First-principles data

Crystal  Case  Theory  Remark  Result
wet-etch step in which HCl(aq) cleaves the Ga-O bond of Ga(OH)2(H2O)-OIn(OH)2(H2O) (a cluster standing in for IGZO, ITO or another oxide of In, Ga, Zn or Sn)  3 extra explicit H2O, [preassociated etchant] = 1 M, via initial coordination of the entering group to the metal  LC-ωPBE-D3(BJ)/SMD//B3LYP-D4  this method missed its lab check; in ωB97M-V/SMD it lies below a neighboring minimum, so is no barrier from that side; includes the metal's uptake of water; the metal may hold too few waters; forms with a further bridge, which can be much lower, were left out  Gibbs free energy of TS2 (Ga–O bond cleavage) relative to the separated reactants at 25 °C -56.5 kJ mol⁻¹
the gas-phase ion-pair formation e⁻ + HNO3 → HONO⁺ + O⁻ + e⁻  parent molecule: nitric acid  PBE0-D3(BJ)//ωB97X-D3(BJ)  not checked against measurements  thermodynamic energy threshold E_thr at 0 K 12.63 eV
the gas-phase dissociation AlCpH⁺ → AlCp⁺ + H  -  ωB97M-V//ωB97X-D3(BJ)  not checked against measurements  energy change on dissociation at 0 K 3.49 eV
vacant O site with nitrogen introduced, located close to where amorphous Al2O3 meets the (001) face of bixbyite In2O3  depth in a-Al2O3 = 0.1 Å, relative to interface 1  HSE  one site in one model  total spin magnetisation in charge state +2 1 Bohr magnetons; shortest bond distance from the N atom, to a neighbouring O, charge state +2 1.303 Å; IAO charge of the N atom, charge state +2 -0.38 e; highest Hirshfeld atomic spin density, on N, q = +2 0.51 Bohr magnetons
H2* + Cl* → HCl* + H* on Mo(110) predosed to 8.9 Cl per nm²  surface cell area 1.12 nm²  harmonic transition-state theory on rev-vdW-DF2  this method missed its lab check on clean surfaces' barriers; the layer rearranges into a higher form than its reference, and a lower one may exist; the barrier may be too high, as the path starts above the reactants' lowest state  log10 of the reverse reaction rate per site in s⁻¹ at unit coverages and 300 °C 5.8
fluorine incorporated in place of oxygen in a low-density amorphous InGaZnO4 network (mass density 5.24 g/cm³)  threefold O site in the pristine host, with Ga at 1.91 Å, Zn at 1.95 Å and In at 2.17 Å  DD-PBE0  a learned potential made the glass; not checked against measurements; one site in one model  E_CBM - E(-1/+1) 0.40 eV
a-In–Ga–Zn–O with cation ratio In:Ga:Zn = 3:1:1  O atom (of a hydroxyl; neighbours In at 2.25 Å (which has 6 O), In at 2.37 Å (6 O); H at 0.968 Å; 0.97 Å from the defect) at interstitial H (charge -1; as a hydroxyl; nearest metals In at 2.7 Å, In at 2.7 Å, In at 3.0 Å, In at 3.3 Å and In at 3.5 Å)  LAK on r2SCAN geometries  such values missed their lab check; a learned potential made the glass; it may ionize in a larger cell; metals trap two of the electrons, and in HSE06 such forms are almost never as stable as charge +1; the sign means little, as η is near 1  NQCC C_Q for ¹⁷O 7.06 MHz; electric field gradient asymmetry parameter 0.90
a-Ta2O5 slab with 4.7 surface OH per nm²  reaction aniline → NHPh* + H* (by N-H scission), 1.27 nm² supercell  r2SCAN+rVV10  one patch of a glass that a learned potential made; the slab has a lower form  H–O separation at the saddle point for the bond that forms 1.12 Å; N–Ta separation at the saddle point for the bond that forms 2.20 Å; N–H separation at the saddle point for the bond that breaks 1.42 Å; minimum possible magnitude of the transition state's imaginary frequency 899 1/cm